[DFT (PBEsol)] (100)-oriented BaIrNiAs2 surface [No. 119], 6.0 Å thick layer: density of states within about 0.2 eV of the Fermi energy = 0.357 states/eV per atom
[optB88-vdW] (11-20)-oriented TiTaCN surface [No. 160], 6.1 Å thick layer: workfunction = 4.09 eV
[HSE06 hybrid DFT] Tl5BiSe4 [No. 12]: computed energy band gap = 0.96 eV
[r2SCAN+D3(BJ)] ordered GaSe0.25S0.75 [No. 12]: computed lowest direct band-gap energy E_dir = 1.867 eV
[DFT-LDA] (10-10)-oriented Po surface [No. 166], 12.4 Å thick layer (remark: doubtful): γ_surf = 0.40 J/m²
[EV93] Cu2Ti3O8 [C2/m] (remark: not the ground state): maximum local spin moment = 0.613 μB
[r2SCAN meta-GGA] CrPt6In [No. 123]: a = 3.957 angstrom, lattice constant c = 7.916 angstrom
[r2SCAN meta-GGA] ilmenite-type ZnTiO3: formation energy = -2.66 eV/atom [observed: formation enthalpy = -2.681 eV/atom (298 K)]
[HSE12s] TiMnS4 [P2/m], sheet, 2 layers: maximum local spin moment = 3.662 μB
[HSE06 hybrid DFT] (100)-oriented CuTa2O6 surface [No. 2], 3.6 Å thick layer (remark: not the ground state): computed energy band gap = 3.28 eV [observed: bulk CuTa2O6 (phase not stated): band gap = 2.4 eV]
[HSE06 hybrid DFT] Sr3SiO5 [No. 130], magnesium atom occupying a strontium lattice site (6-fold site), 1 out of 12: computed max. energy gap near E_F = 5.041 eV, computed energy gap between occupied and unoccupied states = 5.041 eV
[r2SCAN meta-GGA] ZrPd5As [No. 123]: density of states within about 0.4 eV of the Fermi energy = 0.354 states/eV per atom
[HSE06 hybrid DFT] AgGaGeSe4 [I-4], Ni substituting for Ga, 1 in 5: a = 5.849 angstrom, lattice constant c = 10.49 angstrom, average distance from the dopant site to its 4 nearest neighbors = 2.354 angstrom, volume change per atom = -0.556 %
[HISS] Ni6SiS2 [No. 107]: density of states within about 0.2 eV of the Fermi energy = 0.378 states/eV per atom
[r2SCAN meta-GGA] (100)-oriented MgPdAu6 surface [No. 139], 4.0 Å thick layer: workfunction = 4.98 eV
[DFT (PBEsol)] (001)-oriented CaMgIn surface [No. 62], 8.7 Å thick layer: γ_surf = 0.84 J/m²
[DFT (PBEsol)] ordered ZrZnGa0.5Al0.5, (11-20)-oriented slab, thickness of about 8 Å, with substitution of the outermost Al by In: workfunction = 4.54 eV
[r2SCAN+D3(BJ)] Y5ZrN6 [C2/m], O substituting for N (site 1 of 2), 1 in 18: density of states within about 0.4 eV of the Fermi energy = 0.152 states/eV per atom
[r2SCAN meta-GGA] (110)-oriented AgSn surface [No. 87], 15.0 Å thick layer: mean nearest-neighbor separation = 2.884 angstrom, film thickness t from the outermost nuclear positions = 13.98 angstrom, min. internuclear distance = 2.845 angstrom
[MACE-MPA-0 (machine-learned potential)] Ir6CoGa5 [Immm], (001) surface, 12.7 Å film: γ_surf = 1.26 J/m²
[HSE06 hybrid DFT] (100)-oriented RbSrSb surface [No. 129], 8.4 Å thick layer: ionization energy = 3.54 eV
[HSE06 hybrid DFT] Y5PdIn4 [P4/mmm], (110) surface, 9.9 Å film (remark: doubtful: it includes the strain energy of another functional's geometry): γ_surf = 0.95 J/m²
[r2SCAN meta-GGA] (100)-oriented Cs2CaCl2I2 surface [No. 139], 5.4 Å thick layer: γ_surf = 0.19 J/m²
[BLYP] (0001)-oriented VIr3 surface [No. 194], 8.6 Å thick layer (remark: doubtful: it includes the strain energy of another functional's geometry): γ_surf = 2.10 J/m²